Computed values

r²SCAN+rVV10 predicts that C8H10O4 in P21/c has a shortest H–O distance of 1.02 Å, a shortest C–H distance of 1.08 Å, a shortest C–O distance of 1.24 Å and a closest C–C contact distance of 1.36 Å.

r2SCAN gives ZrNb2Al4 in I4/mmm a closest Al–Al contact distance of 2.63 Å, a closest Nb–Nb contact distance of 2.71 Å and a shortest Zr–Al distance of 2.90 Å.

r2SCAN gives Ba8RhPdAu2 in P2/m a shortest Ba–Rh distance of 3.06 Å, a shortest Ba–Pd distance of 3.17 Å and a shortest Ba–Au distance of 3.26 Å.

r2SCAN gives NiRh4IrGa2 in P4/mmm a shortest Ni–Rh distance of 2.59 Å, a shortest Rh–Ga distance of 2.59 Å and a shortest Rh–Ir distance of 2.67 Å.

r2SCAN gives Sr2PdPt4As3 in P-4m2 a shortest Pt–As distance of 2.40 Å, a shortest Pd–Pt distance of 2.61 Å and a shortest Sr–Pd distance of 3.30 Å.

r2SCAN predicts that MnPd4Sn in C2/m has a shortest Mn–Pd distance of 2.75 Å and a shortest Pd–Sn distance of 2.76 Å.

r²SCAN+rVV10 gives C12H13Cl3O in P21 a shortest C–H distance of 1.08 Å, a shortest C–O distance of 1.22 Å, a closest C–C contact distance of 1.38 Å and a shortest C–Cl distance of 1.81 Å.

r2SCAN gives MgHf4GaC2 in P-6m2 a shortest Hf–C distance of 2.26 Å, a shortest Hf–Ga distance of 2.94 Å and a shortest Mg–Hf distance of 3.28 Å.

r2SCAN gives ZrRh4Zn2Sn in P4/mmm a shortest Rh–Sn distance of 2.68 Å, a shortest Rh–Zn distance of 2.68 Å and a shortest Zr–Rh distance of 2.72 Å.

r2SCAN gives Mg5AgIn8 in I-4 a shortest Ag–In distance of 2.85 Å and a shortest Mg–In distance of 2.97 Å.

r2SCAN gives Sc2CrPd9 in P4/mmm a shortest Cr–Pd distance of 2.76 Å, a closest Pd–Pd contact distance of 2.76 Å and a shortest Sc–Pd distance of 2.79 Å.

r2SCAN predicts that WMo2Ru5 in Fmm2 has a shortest Mo–Ru distance of 2.60 Å and a shortest W–Ru distance of 2.68 Å.

r2SCAN predicts that ScAgAuAl in F-43m has a shortest Ag–Al distance of 2.83 Å, a shortest Sc–Ag distance of 2.83 Å and a shortest Sc–Au distance of 2.83 Å.

r²SCAN+rVV10 predicts that Na3CeBi3Se8 in R-3m has a shortest Ce–Se distance of 2.87 Å, a shortest Bi–Se distance of 2.93 Å and a shortest Na–Se distance of 3.00 Å.

r2SCAN gives La4In5Ge2 in P2/m a closest Ge–Ge contact distance of 2.51 Å, a shortest In–Ge distance of 2.78 Å, a closest In–In contact distance of 3.00 Å and a shortest La–Ge distance of 3.23 Å.

r²SCAN+rVV10 gives Ba4IrPt in C2/c a shortest Ba–Ir distance of 2.85 Å and a shortest Ba–Pt distance of 3.04 Å.

r2SCAN predicts that Li4InF7 in F-43m has a shortest Li–F distance of 1.82 Å and a shortest In–F distance of 2.09 Å.

r2SCAN gives NaLaCd2O4 in I4/mmm a shortest Cd–O distance of 2.40 Å, a shortest La–O distance of 2.40 Å and a shortest Na–O distance of 2.40 Å.

r2SCAN predicts that Ag2Zn7Ga2 in C2/m has a shortest Zn–Ga distance of 2.60 Å, a closest Zn–Zn contact distance of 2.60 Å and a shortest Ag–Zn distance of 2.64 Å.

r²SCAN+rVV10 predicts that CsAuS in Cmcm has a shortest Au–S distance of 2.32 Å and a shortest Cs–S distance of 3.51 Å.

r2SCAN gives ScHfRh4Si2 in Amm2 a shortest Rh–Si distance of 2.42 Å, a shortest Hf–Rh distance of 2.79 Å and a shortest Sc–Rh distance of 2.79 Å.

r²SCAN+rVV10 gives Rb2LiYCl6 in Fm-3m a shortest Li–Cl distance of 2.52 Å, a shortest Y–Cl distance of 2.61 Å and a shortest Rb–Cl distance of 3.62 Å.

r2SCAN predicts that TaNb12Rh3 in Pmmm has a closest Nb–Nb contact distance of 2.50 Å, a shortest Nb–Rh distance of 2.87 Å and a shortest Ta–Nb distance of 2.90 Å.

r2SCAN gives Li4CdZnSn2 in P-4m2 a closest Li–Li contact distance of 2.81 Å, a shortest Li–Sn distance of 2.81 Å, a shortest Li–Zn distance of 2.81 Å and a shortest Cd–Sn distance of 2.92 Å.

r²SCAN+rVV10 predicts that Y6SnSb2 in P-62m has a shortest Y–Sn distance of 3.03 Å and a shortest Y–Sb distance of 3.11 Å.

r2SCAN gives CrFe4Pt in F-43m a closest Fe–Fe contact distance of 2.39 Å, a shortest Cr–Fe distance of 2.80 Å and a shortest Fe–Pt distance of 2.80 Å.

r2SCAN predicts that Ti4Rh3 in R-3 has a shortest Ti–Rh distance of 2.67 Å and a closest Ti–Ti contact distance of 2.68 Å.

r2SCAN predicts that MgNi5P3 in Cmcm has a shortest Ni–P distance of 2.12 Å and a shortest Mg–Ni distance of 2.90 Å.

r²SCAN+rVV10 predicts that K3Bi2PuSe6 in C2/m has a shortest Pu–Se distance of 2.94 Å, a shortest Bi–Se distance of 2.96 Å and a shortest K–Se distance of 3.28 Å.

r²SCAN+rVV10 gives BaHgSbF in P4/nmm a shortest Ba–F distance of 2.68 Å and a shortest Hg–Sb distance of 2.93 Å.

r²SCAN+U+rVV10 predicts that Rb2CuMnCl5 in Cmc21 has a shortest Cu–Cl distance of 2.22 Å, a shortest Mn–Cl distance of 2.45 Å and a shortest Rb–Cl distance of 3.15 Å.

r2SCAN gives Ba2Pd3AuGa4 in P-4m2 a shortest Au–Ga distance of 2.61 Å, a shortest Pd–Ga distance of 2.61 Å and a shortest Ba–Pd distance of 3.45 Å.